{"formula": "MoHfC(11-20) surface", "sg": "P3m1, trigonal", "case": "slab thickness = 6.3 Å", "xc": "PET-OMat-S (machine-learned potential)", "surface energy [J/m²]": 2.60}
{"formula": "AlIn6(100) surface", "sg": "C2/m, monoclinic", "case": "slab thickness = 11.7 Å", "xc": "LDA", "remark": "doubtful: it includes the strain energy of another functional's geometry", "surface energy [J/m²]": 0.50}
{"formula": "BaAg2As2", "sg": "I4/mmm", "case": "(100) surface, 4.5 Å film", "xc": "PBEsol", "surface energy [J/m²]": 0.75}
{"formula": "Ga3P2As", "sg": "I-4m2", "case": "(100) surface, 3.9 Å film", "xc": "MS2", "remark": "doubtful: it includes the strain energy of another functional's geometry", "surface energy [J/m²]": 0.65}
{"formula": "Mn2SeTe(11-20) surface", "sg": "R3m, rhombohedral", "case": "slab thickness = 8.5 Å", "xc": "PET-OMat-S (machine-learned potential)", "remark": "not the ground state", "surface energy [J/m²]": 0.29}
{"formula": "orthorhombic Ni2Ge(010) surface", "case": "slab thickness = 5.7 Å", "xc": "PET-OMat-S (machine-learned potential)", "surface energy [J/m²]": 1.56}
{"formula": "Cu2SnS3", "sg": "Cc", "case": "(010) surface, 11.4 Å film", "xc": "PET-OMAD-S (machine-learned potential)", "surface energy [J/m²]": 0.45}
{"formula": "C40 TaGe2(0001) surface", "case": "slab thickness = 11.2 Å", "xc": "MS2", "remark": "doubtful: it includes the strain energy of another functional's geometry", "surface energy [J/m²]": 2.13}
{"formula": "Pb2Rh(101) surface", "sg": "I4/mcm, tetragonal", "case": "slab thickness = 11.2 Å", "xc": "PBE", "surface energy [J/m²]": 0.55}
{"formula": "Ga4AlAs5", "sg": "Cm", "case": "(010) surface, 8.2 Å film", "xc": "vdW-DF", "remark": "doubtful: it includes the strain energy of another functional's geometry", "surface energy [J/m²]": 0.62}
{"formula": "NiMnO2(110) surface", "sg": "P4/mmm, tetragonal", "case": "slab thickness = 8.7 Å", "xc": "rigid-ion Morse (force field)", "remark": "not the ground state", "surface energy [J/m²]": 0.97}
{"formula": "Ga2NP(11-20) surface", "sg": "P3m1, trigonal", "case": "slab thickness = 7.1 Å", "xc": "PBE", "surface energy [J/m²]": 0.30}
{"formula": "MgCuAl2", "sg": "Cmcm", "case": "(001) surface, 3.5 Å film", "xc": "PBEsol", "surface energy [J/m²]": 1.61}
{"formula": "Ru3Fe(0001) surface", "sg": "P63/mmc, hexagonal", "case": "slab thickness = 8.3 Å", "xc": "LDA", "remark": "doubtful: it includes the strain energy of another functional's geometry", "surface energy [J/m²]": 3.24}
{"formula": "RuO2(001) surface", "sg": "Pa-3, cubic", "case": "slab thickness = 9.6 Å", "xc": "RPBE", "remark": "doubtful: it includes the strain energy of another functional's geometry", "surface energy [J/m²]": 1.28}
{"formula": "vacancy-ordered double perovskite TiRb2Cl6(111) surface", "sg": "Fm-3m, cubic", "case": "slab thickness = 17.1 Å", "xc": "PET-OMat-S (machine-learned potential)", "surface energy [J/m²]": 0.04}
{"formula": "ScInN2(010) surface", "sg": "Pna21, orthorhombic", "case": "slab thickness = 3.5 Å", "xc": "PET-MAD-S 1.6+D3(BJ) (machine-learned potential)", "surface energy [J/m²]": 1.63}
{"formula": "wurtzite MgTe", "sg": "P63mc", "case": "(10-10) surface, 7.9 Å film", "xc": "PET-MAD-S 1.6 (machine-learned potential)", "surface energy [J/m²]": 0.33}
{"formula": "orthorhombic ZrCaO3(100) surface", "case": "slab thickness = 11.6 Å", "xc": "PBE", "surface energy [J/m²]": 1.13}
{"formula": "GaScN2(11-20) surface", "sg": "P3m1, trigonal", "case": "slab thickness = 10.1 Å", "xc": "PET-OMAD-S (machine-learned potential)", "surface energy [J/m²]": 1.39}
{"formula": "zinc-blende InSb", "sg": "F-43m", "case": "(110) surface, 7.0 Å film", "xc": "PET-OMAD-S (machine-learned potential)", "surface energy [J/m²]": 0.44}
{"formula": "CuCa2(010) surface", "sg": "Pnma, orthorhombic", "case": "slab thickness = 6.2 Å", "xc": "r²SCAN", "remark": "doubtful: it includes the strain energy of another functional's geometry", "surface energy [J/m²]": 0.68}
{"formula": "MgGeO3", "sg": "C2/m", "case": "(100) surface, 16.0 Å film", "xc": "LDA", "remark": "doubtful: it includes the strain energy of another functional's geometry", "surface energy [J/m²]": 1.20}
{"formula": "CuAuSb2(10-10) surface", "sg": "P-3m1, trigonal", "case": "slab thickness = 7.4 Å", "xc": "LDA", "remark": "doubtful: it includes the strain energy of another functional's geometry", "surface energy [J/m²]": 0.55}
{"formula": "Pb2Mn2Ca(100) surface", "sg": "I4/mmm, tetragonal", "case": "slab thickness = 4.5 Å", "xc": "PET-OMat-S (machine-learned potential)", "remark": "not the ground state", "surface energy [J/m²]": 0.61}
{"formula": "NiPdGe2(100) surface", "sg": "Pmn21, orthorhombic", "case": "slab thickness = 3.5 Å", "xc": "PBE", "remark": "doubtful: it includes the strain energy of another functional's geometry", "surface energy [J/m²]": 0.92}
{"formula": "Al4Ba(100) surface", "sg": "I4/mmm, tetragonal", "case": "slab thickness = 13.6 Å", "xc": "PBE", "remark": "doubtful: it includes the strain energy of another functional's geometry", "surface energy [J/m²]": 0.76}
{"formula": "PbFCl-type BaFI(100) surface", "case": "slab thickness = 9.2 Å", "xc": "RPBE", "remark": "doubtful: it includes the strain energy of another functional's geometry", "surface energy [J/m²]": 0.17}
{"formula": "PdCo2(11-20) surface", "sg": "P-3m1, trigonal", "case": "slab thickness = 3.8 Å", "xc": "MEAM (force field)", "surface energy [J/m²]": 2.05}
{"formula": "zincblende GaN(110) surface", "case": "slab thickness = 11.3 Å", "xc": "Tersoff (force field)", "surface energy [J/m²]": 2.04}
{"formula": "Cu2TiZr(110) surface", "sg": "P4/mmm, tetragonal", "case": "slab thickness = 4.4 Å", "xc": "EAM (force field)", "surface energy [J/m²]": 1.87}
{"formula": "B2 RuSi(110) surface", "case": "slab thickness = 12.5 Å", "xc": "MACE-MPA-0 (machine-learned potential)", "surface energy [J/m²]": 1.68}